Simulation summary

PET-OMat-S (machine-learned potential) run on CuPt₅ (P4/mmm) finished: c44 = 72.93 GPa, Poisson's ratio (Hill) = 0.385, polycrystalline longitudinal sound velocity = 3.892 km/s, polycrystalline transverse sound velocity = 1.682 km/s, Debye temperature from elastic constants = 229.4 K
PET-OMat-S (machine-learned potential) run on Co₃Sr₂Sb₄ (P4̄m2) finished: c44 = 34.43 GPa, Poisson's ratio (Hill) = 0.262, polycrystalline longitudinal sound velocity = 4.018 km/s, polycrystalline transverse sound velocity = 2.282 km/s, Debye temperature from elastic constants = 264.3 K
PET-OMat-S (machine-learned potential) run on Ru₅Ir₄ (I4/mmm) finished: c44 = 244.8 GPa, Poisson's ratio (Hill) = 0.240, polycrystalline longitudinal sound velocity = 5.869 km/s, polycrystalline transverse sound velocity = 3.432 km/s, Debye temperature from elastic constants = 468.8 K
PET-MAD-S 1.6 (machine-learned potential) run on TiV3C3 (R3m) finished: c44 = 56.92 GPa, Poisson's ratio (Hill) = 0.287, polycrystalline longitudinal sound velocity = 7.855 km/s, polycrystalline transverse sound velocity = 4.296 km/s, Debye temperature from elastic constants = 658.4 K
r2SCAN run on B2 AlPd (Pm3̄m), constrained to the PdGa lattice finished: c44 = 82.55 GPa, Poisson's ratio (Hill) = 0.342, polycrystalline longitudinal sound velocity = 5.415 km/s, polycrystalline transverse sound velocity = 2.655 km/s, Debye temperature from elastic constants = 363.4 K
PET-OMat-S (machine-learned potential) run on Zn₅IrZr (P4/mmm) finished: c44 = 58.25 GPa, Poisson's ratio (Hill) = 0.330, polycrystalline longitudinal sound velocity = 4.306 km/s, polycrystalline transverse sound velocity = 2.170 km/s, Debye temperature from elastic constants = 280.8 K
MACE-MPA-0 (machine-learned potential) run on Ru₄MoTi₅ (P4/mmm) finished: c44 = 67.68 GPa, Poisson's ratio (Hill) = 0.313, polycrystalline longitudinal sound velocity = 6.288 km/s, polycrystalline transverse sound velocity = 3.278 km/s, Debye temperature from elastic constants = 444.6 K
PET-OMat-S (machine-learned potential) run on BiFeCu (P4/nmm) finished: c44 = 34.53 GPa, Poisson's ratio (Hill) = 0.330, polycrystalline longitudinal sound velocity = 3.213 km/s, polycrystalline transverse sound velocity = 1.619 km/s, Debye temperature from elastic constants = 206.9 K
PET-OMat-S (machine-learned potential) run on NiTiSc (P6̄2m) finished: c44 = 55.48 GPa, Poisson's ratio (Hill) = 0.371, polycrystalline longitudinal sound velocity = 5.351 km/s, polycrystalline transverse sound velocity = 2.421 km/s, Debye temperature from elastic constants = 316.5 K
PET-OMAD-S+D3(BJ) (machine-learned potential) run on Al4Te2SeS (R3m) finished: c44 = 13.57 GPa, Poisson's ratio (Hill) = 0.267
PET-OMat-S (machine-learned potential) run on CaSr₂NAs (P4/mmm) finished: c44 = 41.22 GPa, Poisson's ratio (Hill) = 0.188, polycrystalline longitudinal sound velocity = 5.160 km/s, polycrystalline transverse sound velocity = 3.199 km/s, Debye temperature from elastic constants = 358.2 K
PET-OMat-S (machine-learned potential) run on CrHf₂N (P6₃/mmc) (remark: not the ground state) finished: c44 = 60.07 GPa, Poisson's ratio (Hill) = 0.268, polycrystalline longitudinal sound velocity = 4.484 km/s, polycrystalline transverse sound velocity = 2.524 km/s, Debye temperature from elastic constants = 335.7 K
MACE-MPA-0 (machine-learned potential) run on Al₆Ga₂Ru (P6̄2m) finished: c44 = 28.33 GPa, Poisson's ratio (Hill) = 0.367, polycrystalline longitudinal sound velocity = 5.254 km/s, polycrystalline transverse sound velocity = 2.407 km/s, Debye temperature from elastic constants = 320.9 K
PET-OMat-S (machine-learned potential) run on MnK₂F₅ (P4/mmm) (remark: not the ground state) finished: c44 = 2.88 GPa, Poisson's ratio (Hill) = 0.342
SevenNet-0 (machine-learned potential) run on Cu₄Ti₃Mg (R3̄m) finished: c44 = 19.31 GPa, Poisson's ratio (Hill) = 0.393, polycrystalline longitudinal sound velocity = 4.703 km/s, polycrystalline transverse sound velocity = 1.977 km/s, Debye temperature from elastic constants = 270.9 K
HSE06 run on GaFeCo₂ (Fm3̄m) finished: c44 = 103.8 GPa, maximum atom-resolved spin moment = 3.217 Bohr magnetons, Poisson's ratio (Hill) = 0.230, polycrystalline longitudinal sound velocity = 4.692 km/s, polycrystalline transverse sound velocity = 2.778 km/s, Debye temperature from elastic constants = 400.5 K
PET-OMAD-S (machine-learned potential) run on PtMoHf₂ (P4/mmm) finished: c44 = 62.64 GPa, Poisson's ratio (Hill) = 0.340, polycrystalline longitudinal sound velocity = 4.073 km/s, polycrystalline transverse sound velocity = 2.007 km/s, Debye temperature from elastic constants = 257.4 K
PET-MAD-S 1.6 (machine-learned potential) run on SnCs₂Cl₂At₂ (I4/mmm) finished: c44 = 5.60 GPa, Poisson's ratio (Hill) = 0.253
SevenNet-0 (machine-learned potential) run on MgAu₄Ca₅ (P4/mmm) finished: c44 = 17.66 GPa, Poisson's ratio (Hill) = 0.333, polycrystalline longitudinal sound velocity = 3.006 km/s, polycrystalline transverse sound velocity = 1.504 km/s, Debye temperature from elastic constants = 170.2 K
PET-OMat-S (machine-learned potential) run on MoAg₂MgSe₄ (I4̄) (remark: not the ground state) finished: c44 = 18.45 GPa, Poisson's ratio (Hill) = 0.374, polycrystalline longitudinal sound velocity = 3.651 km/s, polycrystalline transverse sound velocity = 1.640 km/s, Debye temperature from elastic constants = 183.8 K
PET-MAD-S 1.6 (machine-learned potential) run on Y5Cu4Ga (P4/mmm) finished: c44 = 32.19 GPa, Poisson's ratio (Hill) = 0.298, polycrystalline longitudinal sound velocity = 4.277 km/s, polycrystalline transverse sound velocity = 2.294 km/s, Debye temperature from elastic constants = 275.8 K
MACE-MPA-0 (machine-learned potential) run on Au₂Pt₉Cr (P4/mmm) finished: c44 = 70.60 GPa, Poisson's ratio (Hill) = 0.374, polycrystalline longitudinal sound velocity = 3.928 km/s, polycrystalline transverse sound velocity = 1.764 km/s, Debye temperature from elastic constants = 236.4 K
SevenNet-0 (machine-learned potential) run on SnK₂H₅F (I4mm) finished: c44 = 11.20 GPa, Poisson's ratio (Hill) = 0.271, polycrystalline longitudinal sound velocity = 3.193 km/s, polycrystalline transverse sound velocity = 1.789 km/s, Debye temperature from elastic constants = 232.7 K
PBEsol run on Au₃Na₂CsSb₂ (R3̄m) finished: c44 = 23.16 GPa, Poisson's ratio (Hill) = 0.274, polycrystalline longitudinal sound velocity = 2.429 km/s, polycrystalline transverse sound velocity = 1.355 km/s, Debye temperature from elastic constants = 149.0 K, median optical transition energy = 1.950 eV
PBEsol run on NaCl-type BiU finished: c44 = -11.44 GPa
SevenNet-l3i5 (machine-learned potential) run on Sc₂KRbAs₂O (I4mm) finished: c44 = 11.17 GPa, Poisson's ratio (Hill) = 0.243, polycrystalline longitudinal sound velocity = 4.121 km/s, polycrystalline transverse sound velocity = 2.399 km/s, Debye temperature from elastic constants = 274.1 K
PET-OMat-S (machine-learned potential) run on Au₄Si₃Sb (I4/mmm) finished: c44 = 1.32 GPa, Poisson's ratio (Hill) = 0.435
PBEsol run on Ti₃Te₂Se (R32) finished: c44 = 109.6 GPa, Poisson's ratio (Hill) = 0.224, polycrystalline longitudinal sound velocity = 5.433 km/s, polycrystalline transverse sound velocity = 3.238 km/s, Debye temperature from elastic constants = 398.9 K
optB88-vdW run on Ir₂RuNb (P4/mmm) (remark: doubtful: differences from other cells or methods may come from unequal k-meshes, smearings or other settings) finished: c44 = 225.9 GPa
CHGNet 0.3.0 (machine-learned potential) run on AlCrLu₂O₆ (P4/mmm) (remark: not the ground state) finished: c44 = 47.00 GPa, Poisson's ratio (Hill) = 0.330, polycrystalline longitudinal sound velocity = 5.978 km/s, polycrystalline transverse sound velocity = 3.013 km/s, Debye temperature from elastic constants = 458.5 K
EAM (force field) run on Pd3Al (I4/mmm) (remark: doubtful: it relaxed to a cell whose proportions differ from the given one's by over 8%) finished: c44 = 56.77 GPa, Poisson's ratio (Hill) = 0.372
PET-MAD-S 1.6 (machine-learned potential) run on Tl₃RuY₃Ge₂ (P6̄2m) finished: c44 = 47.55 GPa, Poisson's ratio (Hill) = 0.284, polycrystalline longitudinal sound velocity = 3.758 km/s, polycrystalline transverse sound velocity = 2.064 km/s, Debye temperature from elastic constants = 241.0 K